Computed values

Q: What does r²SCAN+rVV10 give for Ge₃SeS₂ (P2₁/m, no. 11) (temperature: 600 K)?
A: The third-order anharmonic force in classically sampled thermal configurations as a percent of the harmonic force is 27, the four-phonon share of heat-carrying phonon scattering in per cent is 24 and the percent of lattice heat conduction due to interband phonon tunneling is 20.

Task: estimate the r2SCAN result for Ta4Ir5Sb5 (I-4) (at 300 K).
Answer: lattice contribution to the thermal conductivity along a within one grain of size 100 nm 6.0 W/(m K), κL along b in a single 100 nm grain 6.0 W/(m K) and c-axis lattice thermal conductivity of a single 100 nm grain 6.5 W/(m K)